Simulation summary

PBEsol ΔSCF on r2SCAN+rVV10 geometries run on hydroxylated (010) face of beta-Ga2O3 bearing 5.8 terminal and 5.8 bridging OH groups per square nanometer, surface Ga atom (bonded to 4 O, and to O of the adsorbate; 1.9 Å below the adsorbate-free surface's top heavy atom) beside reacted atomic O (turned into HO2 (with OH from the slab, on Ga)), θ = 0.73 nm⁻² (remark: its lab check passed, but had no case like this; its calibration, in a metal, may not carry over; other products may be lower) finished: BE(Ga 2p3/2) relative to E_vac of the surface prior to adsorption (single-line experimental calibration) = 1122.32 eV